Computed values

compound & system & method & remark & result \\
\hline
a free-standing (001) film of 6 cation layers cut from polar orthorhombic (Pca21) ZrO2 & polar axis c, with 1 H2O taken up on each face and 1 × (H⁺ taken off on the positive face and H⁺ added on the negative face) per 27 Å² cell & one-shot HSE06 on r2SCAN+rVV10 orbitals and geometries & this method missed its lab check; sensitive to the arrangement of H; the k-mesh can miss a band edge & ionisation energy (from the bulk band edge, polarization's positive face) 7.54 eV; ionisation energy (from the bulk band edge, polarization's negative face) 6.56 eV \\
a free-standing (101) film of 5 cation layers cut from tetragonal (P42/nmc) Hf0.5Zr0.5O2 & indexed on a 3.6 × 3.6 × 5.2 Å cell, Hf and Zr in alternate planes, at +1.5% biaxial strain, bare & r2SCAN+rVV10 & not checked against measurements; it may have no barrier to the lower form; only metastable; the k-mesh can miss a band edge & ionisation energy (polarization's positive face) 7.04 eV; ionisation energy (polarization's negative face) 7.11 eV; electron affinity (polarization's positive face) 2.68 eV; electron affinity (polarization's negative face) 2.75 eV; calculated band gap (counting any surface states) 4.36 eV \\
freestanding (001)-oriented monoclinic HfO$_{2}$ (P21/c) thin film with a thickness of 6 cation layers & surface loading of 4 H$_{2}$O for every 26 Å² of each face & HSE06 on r2SCAN+rVV10 geometries & not checked against measurements; some molecules are loosely bound and turn easily; sensitive to the arrangement of H; the k-mesh can miss a band edge & ionisation energy (mean of both faces) 7.54 eV; electron affinity (mean of both faces) 1.76 eV; calculated band gap (counting any surface states) 5.78 eV \\